rev-vdW-DF2 run on β-Si3N4(0001) with 6.0 NH2/nm² and 6.0 NH/nm², band of the wag of NH2 bonded to Si (3 modes per cell), cell area 1.5 nm² (remark: such values missed their lab check in r2SCAN+rVV10; less sure, as it couples to atoms that were held) finished: intensity-weighted centroid of the harmonic frequencies = 539 cm-1
vdW-DF2 run on MoOCl4 adsorbate on the clean (0001) surface of ruthenium, coverage 0.99 per nm², reacted: split into MoOCl (on Ru) and 3 × Cl (on Ru), 3 Mo-Cl bonds opened (remark: the same calculation in r2SCAN+rVV10 missed its lab check) finished: energy of reactive adsorption from the gas phase, negative for exothermic adsorption = -4.30 eV
ωB97M-V/C-PCM//B3LYP-D4 run on aqueous-phase Si–N bond breaking by HF in silicon nitride modeled by the Si(NHSiH3)2F-NHSiH3 cluster, plus 3 explicit H2O, etchant conc. 1 M, proceeding associatively (remark: this method missed its lab check) finished: G(reactant complex) − G(separated reactants) at 25 °C = 34.8 kJ/mol, Gibbs free energy of the first transition state (Si-F bond formation and 2 H transfers) relative to the separated reactants at 25 °C = 56.0 kJ/mol, free-energy difference at 25 °C (first intermediate, an adduct, minus separated reactants) = 43.6 kJ/mol, Gibbs free energy change from the separated reactants to the second intermediate, an adduct, at 25 °C = -1.8 kJ/mol, ΔG‡ for Si-N bond cleavage via TS3 measured from the separated reactants at 25 °C = 2.9 kJ/mol, Gibbs energy ΔG of the post-reactive complex relative to the reactants at infinite separation (25 °C) = -19.8 kJ/mol
ωB97X-D3(BJ) run on gaseous GeFCl2⁺, singlet, cation of: dichlorofluorogermyl radical finished: interatomic distance d(Ge-F) = 1.671 Å, centre-to-ligand Ge–Cl distance = 2.026 Å, angle Cl-Ge-Cl = 126 deg, chlorine–germanium–fluorine angle = 117 deg
r2SCAN run on a-InGaZnO4 at a low density of 5.24 g/cm³, O atom (bonded to 4 In; 3.60 Å from the defect) at an O vacancy (charge +2; the missing O was bonded to 1 In and 2 Ga; nearest metals Ga at 1.9 Å, Ga at 2.2 Å, In at 2.7 Å, Ga at 3.2 Å and Zn at 3.5 Å) (remark: such values missed their lab check; a learned potential made the glass) finished: ¹⁷O quadrupolar coupling constant C_Q = 0.92 MHz, η (EFG) = 0.75
ωB97M-V//PBE0-D3(BJ) run on gas-phase reaction HfEtCl3 → HfHCl3 + C2H4 (remark: not checked against measurements; the saddle lies below the separated products) finished: enthalpy of activation, ΔH‡, at T = 298 K for one step = 128.0 kJ/mol, Gibbs activation energy of the one-step reaction at 298 K and 1 bar = 134 kJ/mol, Gibbs activation energy of the one-step reaction at 500 K and 1 bar = 137 kJ/mol, Gibbs activation energy of the one-step reaction at 700 K and 1 bar = 140 kJ/mol
r2SCAN run on amorphous In-Ga-Zn oxide (In:Ga:Zn = 2:2:1), O atom (bonded to 2 In and 1 Ga; 3.80 Å from the defect) at interstitial H (charge -1; as a hydroxyl; nearest metals Zn at 2.3 Å, Ga at 2.4 Å, Ga at 2.4 Å, In at 2.8 Å and In at 2.9 Å) (remark: such values missed their lab check; a learned potential made the glass; it may ionize in a larger cell; metals trap two of the electrons, and in HSE06 such forms are almost never as stable as charge +1) finished: ¹⁷O quadrupolar coupling constant C_Q = 5.25 MHz, η (EFG) = 0.16
r2SCAN+rVV10 run on isolated slab with 8 metal-atom layers built from bulk ferroelectric Pca21 ZrO2 in the (101) orientation, c as the polar axis, uptake of 1 H2O per surface in a 37 Å² cell (remark: not checked against measurements; it may have no barrier to the lower form; only metastable) finished: mean bond distance from O to its 2 nearest-neighbor cations at the surface the polarization points toward = 2.05 Å, average Bader charge of 2-fold coordinated O on the positive polar surface = -1.28 e, mean bond distance from O to its 3 nearest-neighbor cations at the surface the polarization points toward = 2.10 Å, average Bader charge of 3-fold coordinated O on the positive polar surface = -1.30 e, d_avg(OH–cation) for 1-coordinate OH at the positive polar surface = 1.96 Å, Bader charge averaged over OH species bonded to 1 cation at the surface with positive bound charge = -0.65 e